DFT results

Q: What does rev-vdW-DF2 give for the reaction SiH4* → SiH3* + H* on Si-terminated PtSi(011) (axes b < a < c) precovered with 3.8 CH3 per nm² (slab area 1.58 × 10⁻¹⁴ cm² per cell) (remark: not checked against measurements)?
A: The energy change of the surface reaction, each species adsorbed on its own is -1.24 eV.

Task: estimate the r2SCAN+rVV10 result for the reaction SiH2Cl* → SiH2* + Cl* (decomposition of an adsorbed fragment; the group's Cl moves to a surface Si atom that is three or more bonds from its site, and its Si atom bonds to a surface Si atom that is two bonds from its site) at the two atoms of one dimer (Si-SiH2Cl and Si-Cl) on otherwise clean silicon(001)-2×1 with one carbon atom in the nearest like top site not bonded to the site (slab model with a 2.36 nm² lateral cell) (remark: not checked against measurements; the reference surface relaxed to a lower form).
Answer: ΔE<sub>rxn</sub>, product at the best site found -0.68 eV

Q: What does r2SCAN+rVV10//rev-vdW-DF2 give for the reaction H2O2* → 2 OH* on Mo(110) precovered with 4.5 N(CH3)2 per nm² (1.12 nm² cell) (remark: not checked against measurements)?
A: The energy change of the surface reaction, each species adsorbed on its own is -5.66 eV.

Q: What does RPBE//rev-vdW-DF2 give for Rh(CH<sub>2</sub>CHCH<sub>2</sub>)<sub>2</sub>* → Rh(CH<sub>2</sub>CHCH<sub>2</sub>)* + CH<sub>2</sub>CHCH<sub>2</sub>* on Rh(100) (remark: this method puts whole depositions too far uphill)?
A: The energy change of the surface reaction, each species adsorbed on its own is -0.14 eV.

Q: What does optB88-vdW//rev-vdW-DF2 give for CH<sub>2</sub>CH* + O* -> CH<sub>2</sub>C* + OH* on Ir (100) (remark: not checked against measurements)?
A: The energy change of the surface reaction, each species adsorbed on its own is -0.24 eV.

Task: estimate the rev-vdW-DF2 result for the reaction HCHO* → CH2* + O* on Hf/N-terminated HfN(100) (remark: not checked against measurements).
Answer: energy change of the surface reaction, each species adsorbed on its own -0.05 eV

Task: estimate the r2SCAN+rVV10//rev-vdW-DF2 result for the surface dissociation step CH<sub>3</sub>N(CH<sub>2</sub>)CHCH* + * → CH<sub>3</sub>N(CH)CHCH* + H* on Co/Si-terminated CoSi<sub>2</sub>(110) (remark: not checked against measurements).
Answer: energy change of the surface reaction, each species adsorbed on its own -0.04 eV

Task: estimate the RPBE//rev-vdW-DF2 result for the reaction Al(C2H5)(Cp)* → Al(C2H5)* + (Cp)* on Al/Ru-terminated RuAl(110) (remark: this method puts whole depositions too far uphill; an adsorbate's ring lies on the surface, and has nearly left its metal).
Answer: energy change of the surface reaction, each species adsorbed on its own -0.52 eV

Q: What does r2SCAN+rVV10//rev-vdW-DF2 give for the reaction Al(Me-amd)(CH3)2* → Al(Me-amd)(CH3)* + CH3* on Al/Cu-terminated η2-CuAl(001) (axes b < c < a) (Me-amd: N,N'-dimethylacetamidinate) (remark: this method puts whole depositions too far uphill)?
A: The energy change of the surface reaction, each species adsorbed on its own is -0.77 eV.

Task: estimate the optB88-vdW//rev-vdW-DF2 result for the reaction Ir(C2H4)2(Cp)* → Ir(cyclo[CCHCHCHCH])(C2H4)2* + H* on Si-terminated IrSi(011) (axes b < a < c) (remark: this method puts whole depositions too far uphill; an adsorbate's ring lies on the surface, and has nearly left its metal).
Answer: energy change of the surface reaction, each species adsorbed on its own -0.80 eV

Task: estimate the r2SCAN+rVV10//rev-vdW-DF2 result for the reaction H2* + I* → HI* + H* on Si/Ti-terminated Ti5Si3(0001) (remark: not checked against measurements; run without spin, with rev-vdW-DF2's change with spin added; the program warned about an electronic state).
Answer: energy change of the surface reaction, each species adsorbed on its own 1.20 eV

Q: What does RPBE//rev-vdW-DF2 give for SiClN(CH<sub>3</sub>)<sub>2</sub>* → N(CH<sub>3</sub>)<sub>2</sub>* + SiCl* on Si-terminated Mo<sub>5</sub>Si<sub>3</sub>(110) (remark: not checked against measurements)?
A: The energy change of the surface reaction, each species adsorbed on its own is -0.15 eV.

Task: estimate the r2SCAN on r2SCAN+rVV10 geometries result for the reaction Si-O + HCl → Si-Cl + H-O of one molecule with one Si-O bond in densified amorphous SiO2 (mean over 3 typical bonds) (remark: the same calculation in r2SCAN+rVV10 missed its lab check on reaction energies; the glass is a bond-switching model; at some sites the attacked bond doesn't fully break).
Answer: net reaction energy E<sub>rxn</sub> (reference: molecule in vacuum and empty glass matrix, negative values favorable) 2.20 eV

Task: estimate the r2SCAN+rVV10//rev-vdW-DF2 result for the reaction Cu(Cp)* → Cu(cyclo[CCHCHCHCH])* + H* on Al/Cu-terminated θ-CuAl2(101) (remark: this method puts whole depositions too far uphill).
Answer: energy change of the surface reaction, each species adsorbed on its own 0.53 eV

Task: estimate the rev-vdW-DF2 result for the reaction CNH2* → NH2* + C* on Mo/Si-terminated tetragonal MoSi2(110) (remark: not checked against measurements).
Answer: energy change of the surface reaction, each species adsorbed on its own -0.25 eV

Task: estimate the optB88-vdW//rev-vdW-DF2 result for the reaction Al(EtCp)* → Al* + (EtCp)* on Al-terminated NiAl(100) (remark: this method puts whole depositions too far uphill; an adsorbate's ring lies on the surface, and has nearly left its metal).
Answer: energy change of the surface reaction, each species adsorbed on its own -1.06 eV

Task: estimate the optB88-vdW//rev-vdW-DF2 result for the reaction CH2C(O)CHCHCHC* → CH2C(O)CCHCHC* + H* on Pt(111) (remark: not checked against measurements).
Answer: energy change of the surface reaction, each species adsorbed on its own 0.22 eV

Q: What does rev-vdW-DF2//r2SCAN+rVV10 give for the reaction Ga(CH3)3(g) + H* → Ga(CH3)2* + CH4(g) (exchange with a surface group; the molecule's C atom bonds to the surface group's H atom, and the rest of the molecule stays on the surface) at a surface P atom on GaP(001) 2×2 surface under H coverage (one hydrogen bonded to each dimer, in-plane cell area 1.18 nm²) (remark: not checked against measurements)?
A: The reaction energy ΔE, separated reactants → separated products is -0.97 eV, the energy change from the separated reactants to the separated products, at the energetically preferred site found is -1.31 eV and the reaction energy ΔE, separated reactants → adsorbed products (before desorption) is -1.13 eV.

Q: What does r2SCAN+rVV10 give for the reaction Cl(g) + H* → HCl(g) (abstraction by a radical) at a surface C atom on 4H-SiC(000-1) surface covered with H atoms (simulation box cross-sectional area: 0.98 nm2) (remark: not checked against measurements)?
A: The overall reaction energy ΔE (isolated reactants → isolated products) is -0.19 eV.

Task: estimate the ωB97M-V//r2SCAN+rVV10 result for the etch step *GaCl2 + *N + HF(g) + H2O(g) → *GaCl2-F + *N-H + H2O(g), where F is shared with Ga (HF splitting its H-F bond over GaCl2 and N, with H2O as the proton's relay) on GaN(0001) with Cl:Ga(top) = 3:4 (periodic surface cell, 1.05 nm² in area) (remark: not checked against measurements; other bonds change too; the polar slab has an unscreened field; the product isn't quite the equation's).
Answer: overall reaction energy, separated reactants to separated products 0.45 eV, reaction energy before product desorption, relative to the separated reactants -0.53 eV and desorption energy of the product molecule 0.98 eV

Task: estimate the HSE06-D3(BJ)//r2SCAN+rVV10 result for the reaction H* + H* → H2(g) (recombinative desorption) at two top atoms that face each other across a trough (Al-H and Sb-H) on otherwise clean AlSb(110) (1.61 nm² cell) (remark: not checked against measurements).
Answer: ΔE<sub>rxn</sub> (separated products) -0.24 eV, ΔE(ads. products), pre-desorption reaction energy -0.37 eV and desorption energy E<sub>des</sub> (gaseous product) 0.13 eV

Q: What does optB88-vdW//rev-vdW-DF2 give for the reaction Ru(cyclo[CH2CHCHCHCHCH])* → Ru* + cyclo[CH2CHCHCHCHCH]* on Ru/Si-terminated CsCl-type RuSi(110) precovered with 14.4 Si per nm² (slab area 0.97 × 10⁻¹⁴ cm² per cell) (remark: this method puts whole depositions too far uphill)?
A: The energy change of the surface reaction, each species adsorbed on its own is -0.17 eV.

Q: What does RPBE//rev-vdW-DF2 give for the reaction Al(CH3)2* → Al(CH3)* + CH3* on Al/Rh-terminated RhAl(110) precovered with 9.9 Al per nm² (1.01 nm² cell) (remark: this method puts whole depositions too far uphill)?
A: The energy change of the surface reaction, each species adsorbed on its own is -1.20 eV.

Q: What does optB88-vdW//rev-vdW-DF2 give for the reaction Sc(N(CH3)2)3* + H* → Sc(N(CH3)2)2* + HN(CH3)2* on Sc/Si-terminated ScSi(010) (axes c < a < b) (remark: this method puts whole depositions too far uphill)?
A: The energy change of the surface reaction, each species adsorbed on its own is 1.28 eV.

Task: estimate the r2SCAN+rVV10//rev-vdW-DF2 result for Si<sub>3</sub>H<sub>8</sub>* → SiH<sub>3</sub>SiHSiH<sub>3</sub>* + H* on Si-terminated Mo<sub>3</sub>Si(110) with 8.9 Si/nm² preadsorbed (slab area 1.35 × 10⁻¹⁴ cm² per cell) (remark: not checked against measurements).
Answer: energy change of the surface reaction, each species adsorbed on its own -1.29 eV

Task: estimate the RPBE//r2SCAN+rVV10 result for the reaction CH3* + H* → CH4(g) (recombinative desorption) at neighbouring atoms of two dimers in one row (Ge-CH3 and Ge-H) on otherwise H-passivated Ge(001)-2×1 surface (slab model with a 2.56 nm² lateral cell) (remark: not checked against measurements).
Answer: ΔE<sub>rxn</sub> (separated products) 0.60 eV, ΔE(ads. products), pre-desorption reaction energy 0.65 eV and desorption energy E<sub>des</sub> (gaseous product) -0.05 eV

Task: estimate the HSE06-D3(BJ)//r2SCAN+rVV10 result for the reaction O-H* + AlMe3 → O-AlMe2* + CH4 (first ligand exchange) on hydroxylated alpha-Al<sub>2</sub>O<sub>3</sub> (0001) surface with 15.3 bridging OH groups per square nanometre (slab model with a 1.37 nm² lateral cell) (remark: not checked against measurements).
Answer: energy change from the separated reactants to the separated products, at the energetically preferred site found -2.74 eV

Q: What does r2SCAN+rVV10 give for the etch step *RuO3 + *F → RuO3F(g) (the Ru is an adatom, and takes F from the terrace) on F-covered Ru(10-10) (1.1 F atoms per nm² on the terrace) (periodic surface cell, 0.92 nm² in area) (remark: not checked against measurements; its electronic state is in doubt; r2SCAN+rVV10's magnetism here may be an artefact; the initial surface has a lower form)?
A: The reaction energy with the adsorbed products as the final state is -0.09 eV.

Q: What does r2SCAN+rVV10 give for the reaction GeCl3* + H* → GeCl2* + HCl(g) (elimination from an adsorbed fragment; the group's Cl leaves with the other site's H) at the two atoms of one dimer (Si-GeCl3 and Si-H) on otherwise H-covered Si(001)-2×1 (2.36 nm² cell) (remark: not checked against measurements; the path's product lies well above the lowest)?
A: The reaction energy to the separated products is 3.15 eV, the energy of reaction to the adsorbed products, without desorption is 2.82 eV and the desorption energy of the gaseous byproduct is 0.34 eV.

Task: estimate the optB88-vdW//rev-vdW-DF2 result for the reaction H2* + F* → HF* + H* on Al-terminated D023-ZrAl3(110) (remark: not checked against measurements).
Answer: energy change of the surface reaction, each species adsorbed on its own 1.49 eV

Task: estimate the HSE06-D3(BJ)//r2SCAN+rVV10 result for the ligand transfer O* + MoF6 → O-MoF5* + F*, which hands F to a top Mg atom (originally bonded to 5 O) on clean MgO(100) surface (periodic surface cell, 1.41 nm² in area) (remark: not checked against measurements; includes a rearrangement of the surface; its electronic state is in doubt; the path was followed in a higher electronic state).
Answer: reaction energy ΔE<sub>r</sub> from the isolated reactants to the product -0.87 eV

Task: estimate the RPBE//r2SCAN+rVV10 result for the reaction GeH4(g) → GeH3* + H* (dissociative adsorption; GeH3 goes to the In rest atom and H to the In adatom) at an adatom and the nearest rest atom (bare In and bare In) on clean InN(0001)-2×2 with In adatoms (1.30 nm² cell) (remark: not checked against measurements; its electronic state is in doubt; the path was followed in a higher electronic state).
Answer: overall reaction energy, from the separated reactants to the product -0.62 eV